Simulation summary

compound; symmetry; case; theory; remark; result
gallium zinc oxide (amorphous, 1 Ga per 1 Zn); -; O atom (bonded to 1 Ga and 2 Zn at 1.82 to 1.94 Å) (the higher in coupling of 2 such), quenched structure 5, no defects; r2SCAN; "such values missed their lab check; a learned potential made the glass"; "¹⁷O quadrupole coupling C_Q (eQV_zz/h) 5.31 MHz; EFG asymmetry parameter η 0.61"
monoclinic HfO2; -; substitutional niobium impurity at the hafnium site adjacent to a substitutional silicon impurity at the hafnium site, charge 0, spin 1/2, about C1 symmetry, nucleus: Si with 4 O at 1.64 to 1.72 Å, part of the defect, 3.81 Å from the atom with the most spin; PBEsol on HSE06 geometries; the isotropic part lacks core polarization; "²⁹Si isotropic hyperfine coupling constant -5.22 MHz; b(²⁹Si) (A∥ = a + 2b) -0.38 MHz"
4H-SiC; P63mc, no. 186; substitutional calcium impurity at the carbon site, 4H polytype, off-center Ca_C(h), charge state +3, 1 unpaired electron; r2SCAN; rough, as its electronic state depends on the k-points; off-center displacement of Ca 0.96 Å
rhombohedral perovskite LaAlO3; -; substitutional zinc impurity at the aluminum site, lowest formation energy configuration for each q; HSE06; "rough, as the host's stress is far from linear; the supercell may bias an open shell's anisotropy; not checked against measurements"; "change in defect formation energy at -1.5% volumetric strain under hydrostatic deformation, charge state +1, Fermi level at the VBM 145 meV; change in defect formation energy at +1.5% volumetric strain under hydrostatic deformation, charge state +1, Fermi level at the VBM -146 meV; change in defect formation energy at -1% strain under uniaxial stress along [100] for charge state +1, most favorable orientation, Fermi level at the VBM 101 meV; change in defect formation energy at +1% strain under uniaxial stress along [100] for charge state +1, most favorable orientation, Fermi level at the VBM -25 meV"
Si(100)-(2×1), with one Cl on each dimer atom; -; "O atom (in C13H17HfO; bonded to C and Hf) of reacted Hf(MeCp)2Me(OMe) (split into C13H17ClHfO (with Cl from the slab, with no bond to the surface) and CH3 (on Si)), coverage 0.42 per nm²"; r2SCAN on r2SCAN+rVV10 geometries; other products may be lower; "ground-state partial charge on O from Bader analysis -1.19 e; Bader charge of O with the core hole (hole charge included) -0.70 e; ΔN_Bader of the adsorbate (core-hole state minus ground state, overestimates charge transfer) 0.11"
diamond(100)-(2×1), with one H on each dimer atom, after replacing 7.9 H per nm² by Cl; -; removal of one surface atom as CCl2(g), periodic surface cell, 1.01 nm² in area; RPBE//r2SCAN+rVV10; "not checked against measurements; an upper bound"; energy required for removal at the least strongly held site found, any ligands being taken from the surface 7.79 eV
HF2⁻ attack on cluster-modeled low-k organosilicate (Si(CH3)(OH)2-OSiH3) in water with Si-O bond rupture; -; associative path, 1 extra explicit water, 1 M etchant; LC-ωPBE-D3(BJ)/SMD//B3LYP-D4; "this method missed its lab check; with so few waters the barrier may be far off"; "largest free energy barrier at 25 °C measured from the reactants or any preceding minimum 62.0 kJ mol⁻¹; log10 of the reaction rate per bond in 1/s from the Eyring equation at 25 °C with 1 M etchant 1.9"
corundum (Al2O3); -; substitutional hafnium impurity at the aluminum site adjacent to a substitutional hafnium impurity at the aluminum site, charge +1, spin 1/2, about D3 symmetry, nucleus: O with 4 Al at 1.87 to 1.98 Å, 3.59 Å from the atom with the most spin, mean of 3 alike; r2SCAN on HSE06 geometries; -; "CQ(¹⁷O) 2.23 MHz; spin density integrated over the atom's Voronoi cell 0.000 electrons"
the aqueous cleavage of the Si-N bond of Si(OH)3-NHSiH3 (a cluster model of silicon nitride) by acid hydrolysis with H3O⁺; -; no further explicit waters, etchant at 1 mol/L, associative path; ωB97M-V/SMD//B3LYP-D4; "this method missed its lab check; no saddle was found, so a constrained structure stands in for it; with so few waters the separated reactants lie too high, so the etchant seems too reactive"; ΔE_elec of TS1 (Si-O formation) vs. separated reactants -68.6 kJ mol⁻¹
a shorted capacitor of polar (Pca21) Hf0.5Zr0.5O2 (111) between Rh(111) electrodes; -; 6 cation planes thick, ordered alloy, fcc Rh strained to fit the film, abrupt single-domain model, polarization counted from cubic fluorite, with 1/2 O removed and 1/2 F added for each outermost cation at its top interface, polarized away from the top interface; PBEsol on r2SCAN+rVV10 geometries; the same calculation in HSE06 missed its lab check; "Schottky barrier for electrons ΦBn (P away from the contact) 1.50 eV; Φn (P pointing toward the interface) 1.89 eV; depth of the valence-band maximum below the electrode Fermi level (P away from the interface) 2.49 eV; hole injection barrier at the electrode to which the polarization points 2.11 eV"
SiHCl3* → SiCl3* + H* on the Si-terminated CoSi2(111) surface with 3.4 acac/nm² preadsorbed; -; 1.49 nm² cell, acac: acetylacetonate; harmonic transition-state theory on r2SCAN+rVV10//rev-vdW-DF2; "the same calculation in rev-vdW-DF2 missed its lab check on clean surfaces' barriers; the layer has a lower arrangement that the search missed; counts from the reactant's rearranged layer; the barrier may be too low, as DFT didn't follow the whole path; a lower path may have been missed; may be too fast, as any rise to the separated fragments isn't counted"; log10 of the unblocked reaction probability per gas-surface encounter at 300 °C (no blocking by the layer) -20.6
zinc-blende ZnSe; F-43m; Ba on Zn's site; DD-RSH-CAM; a charge may not be stable; "ZPL of the conduction-band-to-defect transition (initial charge state +1) 2.57 eV; Franck-Condon shift dFC for capture of an electron by a center of charge +1 0.64 eV; average phonon energy ⟨ħω⟩ for electron trapping at a defect of charge +1 18 meV; classical nonradiative multiphonon (NMP) barrier for electron capture in charge state +1 1.45 eV; emission peak energy for radiative electron capture in charge state +1 1.93 eV; emission linewidth at 300 K for electron capture by the +1 charge state 0.44 eV"